Relaxed structures from a DFT study of the aqueous cleavage of the Si-Br bond of Si(SiH3)3-Br (a cluster model of silicon after a halogen's etch) by HF2⁻; 1 further explicit water

They can include metastable forms and fragments. Learned potentials proposed many of the starting structures.

The reactants' complex (1 Br, 2 F, 12 H, 1 O and 4 Si atoms, charge -1, singlet), relaxed in B3LYP-D4 in a continuum of water:
20
pbc="F F F"
Si -0.206 -2.367 0.61
Si 1.2 -0.508 0.363
Si 2.292 -0.333 -1.702
Si 0.464 1.511 1.297
Br 3.076 -1.078 1.692
F -3.24 0.632 -0.04
F -3.612 2.749 0.793
O -0.946 0.031 -1.068
H -0.339 -3.078 -0.689
H -1.554 -1.948 1.071
H 0.356 -3.317 1.605
H 1.393 0.131 -2.79
H 3.42 0.627 -1.573
H 2.846 -1.663 -2.071
H 1.432 2 2.314
H -0.853 1.317 1.956
H 0.328 2.548 0.242
H -3.438 1.778 0.413
H -1.826 0.277 -0.662
H -0.79 0.69 -1.76

The products' complex (1 Br, 2 F, 12 H, 1 O and 4 Si atoms, charge -1, singlet), relaxed in B3LYP-D4 in a continuum of water:
20
pbc="F F F"
Si -1.24 -0.587 1.509
Si 0.666 -1.377 0.389
Si 2.704 -0.966 1.48
Si 0.685 -1.008 -1.929
Br 0.973 1.701 0.187
F 0.507 -3.052 0.503
F -3.531 3.143 -0.059
O -1.692 2.433 -1.532
H -2.131 0.198 0.618
H -2.029 -1.76 1.994
H -0.896 0.229 2.701
H 3.715 -0.361 0.576
H 3.265 -2.266 1.957
H 2.538 -0.098 2.674
H 1.954 -0.393 -2.394
H 0.554 -2.324 -2.626
H -0.456 -0.168 -2.373
H -2.788 2.838 -0.646
H -0.88 2.2 -1.014
H -1.919 1.621 -2.015

An intermediate (1 Br, 2 F, 12 H, 1 O and 4 Si atoms, charge -1, singlet), relaxed in B3LYP-D4 in a continuum of water:
20
pbc="F F F"
Si 1.591 -1.744 0.216
Si -0.304 -0.412 -0.115
Si -1.348 0.496 1.772
Si -1.615 -0.828 -2.008
Br -1.592 -2.743 0.795
F 0.521 1.064 -0.681
F -0.375 3.234 -1.576
O 2.493 2.055 1.144
H 1.718 -2.152 1.639
H 1.55 -2.959 -0.637
H 2.828 -0.989 -0.142
H -0.871 -0.161 3.016
H -2.825 0.362 1.688
H -1.038 1.952 1.887
H -3.063 -0.8 -1.677
H -1.373 0.217 -3.046
H -1.279 -2.142 -2.612
H -0.058 2.396 -1.238
H 3.188 1.381 1.109
H 1.853 1.771 0.468
